Simulation summary

With DFT-r2SCAN, we obtain for a (001) slab of monoclinic CdGeAsP [Cc] (top layer half a layer of AsP, then CdGe) a mean surface energy of 0.75 J/m² and a mean tensile surface stress averaged over directions of 1.2 N/m.
Calculations on a vacant oxygen site in spinel magnesium orthosilicate with r2SCAN with HSE06 band edges yield a unpaired electrons (charge +2) of 0.00, a unpaired electrons (charge +1) of 1, a unpaired electrons (charge 0) of 0.00 and a unpaired electrons (charge -1) of 1.
Calculations on chlorine replacing oxygen in orthorhombic perovskite calcium titanate (Wyckoff site 4c, atomic coordinates 0.48, 0.25, 0.58) with DFT-HSE06 (remark: further charges may be stable; By its imaginary polar vibration the perfect crystal would distort at 0 K, and these numbers are for the undistorted form) yield a transition level above valence band (+1/0) of 3.92 eV and a transition level below conduction band (+1/0) of 0.00 eV.
Calculations on Si vacancy in BaSi6N8 [Imm2] (site 4d at 0 0.37 0.48) with DFT-HSE06 yield a transition level above valence band (-2/-3) of 2.95 eV, a transition level below conduction band (-2/-3) of 1.57 eV, a transition level above valence band (-3/-4) of 4.09 eV and a transition level below conduction band (-3/-4) of 0.43 eV.
Calculations on nitrogen replacing oxygen in monoclinic zinc pyroarsenate (Zn2As2O7) [C2/c] (8f site at (0.13, 0.5, 0.77), most favorable growth conditions for the defect) with r2SCAN with HSE06 band edges yield a formation energy with Fermi level in mid gap of 4.15 eV.
Calculations on a (10-10) slab of hexagonal HoAgPb [P63mc] (top layer AgPb, then 2 Ho) with DFT-r2SCAN yield a work function of 4.41 eV.
With r2SCAN+rVV10 with HSE06 band edges, we obtain for C on O's site in Te2SeO7 [Pmn21] (site 2a at 0 0.66 0.56, in equilibrium with the phases into which the crystal would decompose) (remark: further charges may be stable) a formation energy with Fermi level in mid gap of 4.91 eV.
Calculations on magnesium replacing arsenic in monoclinic arsenic triselenide (As2Se3) [C2/m] (4i site, fractional coordinates 0.3, 0, 0.86, growth regime where this defect forms most readily) with r2SCAN+rVV10 with HSE06 band edges yield a formation energy with Fermi level at valence band top (charge +1) of 0.96 eV, a formation energy with Fermi level at valence band top (charge 0) of 0.55 eV and a formation energy with Fermi level at valence band top (charge -1) of 0.55 eV.